{"formula": "decomposition of surface-bound CF2C(O)O to surface-bound CFC(O)O and fluorine adatom on Ir(111)", "xc": "rev-vdW-DF2", "C-F separation at the saddle point for the dissociating bond [angstrom]": 1.74, "transition-state imaginary-mode wavenumber with immobile slab atoms, sign dropped [cm^-1]": 226, "Bader charge on the adsorbate in the transition state (net) [e]": -0.84, "ZPVE correction to the forward barrier height [eV]": -0.03}